Q: What does PBEsol give for BeHg3S2Te2 [R3m]?
A: The Hill shear modulus is 16.12 GPa, the Young's modulus E in the Hill approximation is 43.87 GPa, the c11 is 74.86 GPa, the c12 is 37.37 GPa, the c13 is 37.85 GPa and the c33 is 101.9 GPa.

Q: What does MACE-MPA-0 (machine-learned potential) give for BaYLiS3 [P21/m] (remark: without LO-TO splitting)?
A: The highest-frequency Γ mode without LO–TO splitting is 401 cm⁻¹.

Task: estimate the rVV10 result for TaHf2Se6 [C2/m].
Answer: volume per atom 25.2 Å^3/atom

Q: What does PBEsol give for Cd3Zn3S2Se4 [P3m1]?
A: The volume per atom is 24.1 Å^3/atom.

Q: What does PBEsol give for La3O [P6322]?
A: The volume per atom is 26.3 Å^3/atom.

Task: estimate the MACE-MPA-0 (machine-learned potential) result for HfTi3C3Si [R3m].
Answer: enthalpy of formation -0.84 eV/atom

Task: estimate the r2SCAN result for KNaZn3O4 [Cm] ((001) plane strained biaxially by +0.75%) (remark: doubtful).
Answer: mh* (harmonic average over directions) 1.299 mₑ

Q: What does PET-MAD-S 1.6+D3(BJ) (machine-learned potential) give for BaAu2F12 [P-4m2]?
A: The volume per atom is 16.9 Å^3/atom.